Crystal & Space group & Functional & Result \\
\hline
Rb$_2$TiSe$_3$ & Cmcm & r2SCAN meta-GGA & high-frequency dielectric constant 5.46 \\
Tl$_3$InCl$_4$ & Pmm2 & r2SCAN meta-GGA & high-frequency dielectric constant 5.10 \\
KF$_3$ & R$\bar{3}$m & HSE06 hybrid DFT & high-frequency dielectric constant 2.38; frequency of the softest optical mode at the Brillouin-zone center 97 cm⁻¹; frequency of the highest optical mode at the Γ point (LO–TO splitting included) 649 cm⁻¹ \\
ThZnPN & R$\bar{3}$m & DFT (PBEsol) & high-frequency dielectric constant 11.48; frequency of the softest optical mode at the Brillouin-zone center 74 cm⁻¹; frequency of the highest optical mode at the Γ point (LO–TO splitting included) 595 cm⁻¹; mean polar phonon frequency 220 cm⁻¹ \\
LiBi$_2$SbO$_6$ & P2$_1$/c & r2SCAN meta-GGA & high-frequency dielectric constant 5.38; lowest optical phonon frequency -19 cm⁻¹; frequency of the highest optical mode at the Γ point (LO–TO splitting included) 657 cm⁻¹ \\
sodium oxide & Fm$\bar{3}$m & r2SCAN meta-GGA & high-frequency dielectric constant 2.85; lowest optical phonon frequency 245 cm⁻¹; frequency of the highest optical mode at the Γ point (LO–TO splitting included) 449 cm⁻¹; frequency of Na vibrating in phase with its periodic images 215 cm⁻¹ \\
KCuTe & P6$_3$/mmc & r2SCAN meta-GGA & high-frequency dielectric constant 6.53 \\
BaAg2Se2 & P-3m1 & r2SCAN meta-GGA & high-frequency dielectric constant 7.24 \\
K$_7$Na$_3$Cl$_{10}$ & R$\bar{3}$m & r2SCAN meta-GGA & high-frequency dielectric constant 2.31; lowest optical phonon frequency 26 cm⁻¹; frequency of the highest optical mode at the Γ point (LO–TO splitting included) 226 cm⁻¹; frequency of Na vibrating in phase with its periodic images 139 cm⁻¹ \\
RbPd2Se3 & P-3m1 & r2SCAN meta-GGA & high-frequency dielectric constant 10.31 \\
SrS$_4$O$_{13}$ & P1 & r2SCAN meta-GGA & high-frequency dielectric constant 2.36 \\
Tl2BaSnSe4 & I-42m & r2SCAN meta-GGA & high-frequency dielectric constant 7.54; lowest optical phonon frequency 22 cm⁻¹; frequency of the highest optical mode at the Γ point (LO–TO splitting included) 227 cm⁻¹; Ba Einstein frequency (other atoms held fixed) 79 cm⁻¹ \\
potassium tetrafluoroaluminate & Cmcm & r2SCAN meta-GGA & high-frequency dielectric constant 1.88; frequency of the softest optical mode at the Brillouin-zone center 77 cm⁻¹; frequency of the highest optical mode at the Γ point (LO–TO splitting included) 788 cm⁻¹ \\
Tl$_3$InBrCl$_3$ & R3m & r2SCAN meta-GGA & high-frequency dielectric constant 5.60 \\
B$_2$TeSe$_4$ & I4/m & r2SCAN meta-GGA & high-frequency dielectric constant 9.81 \\
Ba2ReO5(CN) & P4mm & r2SCAN meta-GGA & high-frequency dielectric constant 3.49 \\
Ca$_3$Ta$_4$O$_{12}$F$_2$ & R$\bar{3}$m & HSE06 hybrid DFT & high-frequency dielectric constant 3.85; frequency of the softest optical mode at the Brillouin-zone center -18 cm⁻¹; frequency of the highest optical mode at the Γ point (LO–TO splitting included) 923 cm⁻¹ \\
KSc2F7 & Cmmm & HSE06 hybrid DFT & high-frequency dielectric constant 2.17; frequency of the softest optical mode at the Brillouin-zone center 83 cm⁻¹; frequency of the highest optical mode at the Γ point (LO–TO splitting included) 639 cm⁻¹ \\
AgScTe$_2$ & R$\bar{3}$m & r2SCAN meta-GGA & high-frequency dielectric constant 12.37 \\
Mg$_7$H$_{12}$F$_2$ & P2/m & HSE06 hybrid DFT & high-frequency dielectric constant 3.31; frequency of the softest optical mode at the Brillouin-zone center 87 cm⁻¹; frequency of the highest optical mode at the Γ point (LO–TO splitting included) 1506 cm⁻¹ \\
Na2PoTe & Cmcm & r2SCAN meta-GGA & high-frequency dielectric constant 6.86 \\
Rb2KBiF6 & C2/m & HSE06 hybrid DFT & high-frequency dielectric constant 2.08; lowest optical phonon frequency -27 cm⁻¹; highest vibrational frequency 438 cm⁻¹ \\
BeHfF6 & P1 & r2SCAN meta-GGA & high-frequency dielectric constant 2.34; lowest optical phonon frequency 121 cm⁻¹; frequency of the highest optical mode at the Γ point (LO–TO splitting included) 1006 cm⁻¹; total hyperbolic bandwidth 608 cm⁻¹; wavenumber of the lowest infrared-active vibration 121 cm⁻¹ \\
Cd$_2$P$_3$I & C2/c & r2SCAN meta-GGA & high-frequency dielectric constant 9.26 \\
LaLuN$_2$ & R$\bar{3}$m & r2SCAN meta-GGA & high-frequency dielectric constant 12.61 \\
bismite (bismuth(III) oxide) & - & r2SCAN meta-GGA & high-frequency dielectric constant 6.10 \\
K2NaInP2 & Ibam & r2SCAN meta-GGA & high-frequency dielectric constant 5.86; frequency of the softest optical mode at the Brillouin-zone center 74 cm⁻¹; frequency of the highest optical mode at the Γ point (LO–TO splitting included) 288 cm⁻¹ \\
Hg$_2$Ge$_2$O$_5$ & C2 & HSE06 hybrid DFT & high-frequency dielectric constant 3.15; frequency of the softest optical mode at the Brillouin-zone center 40 cm⁻¹; frequency of the highest optical mode at the Γ point (LO–TO splitting included) 936 cm⁻¹ \\
BiSeBr & Pnma & r2SCAN meta-GGA & high-frequency dielectric constant 9.21 \\
ThGeO4 & I41/a & r2SCAN meta-GGA & high-frequency dielectric constant 4.11; lowest optical phonon frequency 112 cm⁻¹; frequency of the highest optical mode at the Γ point (LO–TO splitting included) 803 cm⁻¹; width of the range with a negative dielectric constant within the 770–1250 cm⁻¹ window 0 cm⁻¹ \\
TaO2F & P3121 & r2SCAN meta-GGA & high-frequency dielectric constant 3.72; frequency of the softest optical mode at the Brillouin-zone center 111 cm⁻¹; frequency of the highest optical mode at the Γ point (LO–TO splitting included) 1040 cm⁻¹ \\
KBeAs & Cmcm & HSE06 hybrid DFT & high-frequency dielectric constant 4.73; frequency of the softest optical mode at the Brillouin-zone center 30 cm⁻¹; frequency of the highest optical mode at the Γ point (LO–TO splitting included) 665 cm⁻¹ \\